According to PBEsol ΔSCF on r2SCAN+rVV10 geometries, an F atom (bonded to Si of the surface; F-surface Si 1.61 Å) of reacted ClF3 (split into Cl (on Ge) and 3 × F (on Si)) on bare Si0.5Ge0.5(100) in the p(2×2) buckled-dimer reconstruction (coverage 0.82 × 10¹⁴ cm⁻²) (remark: not checked against measurements; one random arrangement of the alloy; other products may be lower) has a F 1s core-electron binding-energy shift relative to molecular ClF3 in the gas phase, F bound to Cl, mean over 3 atoms of -3.34 eV.
According to PBEsol ΔSCF on r2SCAN+rVV10 geometries, an F atom (bonded to C; one of 2 alike) of intact adsorbed CF2 on Ru(0001), with a full layer of H in fcc hollows (coverage 0.99 per nm²) (remark: not checked against measurements; at best metastable, as a reacted form is lower; a bond of the surface opens) has a BE(F 1s) + Φ(adsorbate-free surface) − BE(F 1s, F bonded to C in CF2 gas) of -4.66 eV.
At the HSE06 ΔSCF on r2SCAN+rVV10 geometries level, an F atom (bonded to 2 Hf of the surface) of reacted HF (split into F (on Hf) and H (on N)) on aminated monoclinic HfO2(001), with 3.8 bridging NH2 and 3.8 bridging OH per nm² (coverage 0.95 per nm²) (remark: not checked against measurements; the surface is metastable, as it has a lower form; other products may be lower) shows a chemical shift ΔEb of the fluorine 1s binding energy relative to fluorine bonded to hydrogen in HF vapour of -5.06 eV.
According to r2SCAN ΔSCF on r2SCAN+rVV10 geometries, an F atom (bonded to Ta; F-Ta 1.84 Å) of intact adsorbed TaF5 on α-cristobalite SiO2(101) with 4.9 single silanols per nm² (coverage 0.61 per nm²) (remark: not checked against measurements) has a F 1s core-electron binding-energy shift relative to molecular TaF5 in the gas phase, F bound to Ta, mean over 5 atoms of -0.79 eV, an initial-state part of the F 1s BE shift, referenced to F bonded to Ta in gaseous TaF5, mean over 5 such atoms of -0.08 eV and a ΔEFS(F 1s) relative to the mean over 5 F atoms bonded to Ta in gaseous TaF5 of -0.71 eV.
According to PBEsol ΔSCF on r2SCAN+rVV10 geometries, an F atom (bonded to C; F-C 1.37 Å; one of 4 alike) of intact adsorbed hexafluorobutadiene on clean GaN(10-10) (coverage 1.01 × 10¹⁴ cm⁻²) (remark: not checked against measurements) has a ΔBE F 1s vs. gaseous C4F6 reference (F bonded to C, r(F–C) 1.31 Å) of -3.54 eV.
According to HSE06 ΔSCF on r2SCAN+rVV10 geometries, an F atom (bonded to Mo; one of 5 alike) of intact adsorbed MoF6 on β-Si3N4(0001) slab terminated by 6.0 OH and 6.0 NH per square nanometer of surface (coverage 0.67 × 10¹⁴ cm⁻²) (remark: not checked against measurements; the surface is metastable, as it has a lower form; a bond of the surface opens; less sure, as electrons probably drifted into a level that the hole pulls down) has a chemical shift ΔEb of the fluorine 1s binding energy relative to fluorine bonded to molybdenum in MoF6 vapour of -3.02 eV.
According to r2SCAN ΔSCF on r2SCAN+rVV10 geometries, an F atom (bonded to 3 Zr of the surface) of reacted CF2 (split into CF (on O and Zr) and F (on Zr)) on bare monoclinic ZrO2(-111) (coverage 0.75 per nm²) (remark: not checked against measurements; other products may be lower) has a chemical shift ΔEb of the fluorine 1s binding energy relative to fluorine bonded to carbon in CF2 vapour of -6.51 eV, an initial-state contribution to the F 1s core-level shift relative to F bonded to C in gas-phase CF2 of -3.77 eV and a core-hole screening part of the F 1s CLS relative to F bonded to C in an isolated CF2 molecule of -2.74 eV.
At the PBEsol ΔSCF on r2SCAN+rVV10 geometries level, an F atom (bonded to 3 Ti of the surface; one of 2 alike) of reacted hexafluoroacetylacetone (enol) (split into C5HF4O2 (on Ti), 2 × F (on Ti) and H (on Ti)) on clean Ti(0001) (coverage 0.84 × 10¹⁴ cm⁻²) (remark: not checked against measurements; other products may be lower) shows a core-level F 1s binding-energy shift (relative to F bonded to C in gaseous Hhfac, a mean over 6 such atoms, after adding the adsorbate-free surface's work function) of -4.10 eV.
According to PBEsol ΔSCF on r2SCAN+rVV10 geometries, an F atom (bonded to Nb; F-Nb 1.84 Å) of intact adsorbed NbF5 on bare Cu(111) (coverage 1.14 per nm²) (remark: not checked against measurements; a charge-transfer final state, so the main line may lie higher) has a ΔEB(F 1s) + Φ(adsorbate-free surface), relative to the average over 5 F bonded to Nb in gaseous NbF5 of -2.60 eV.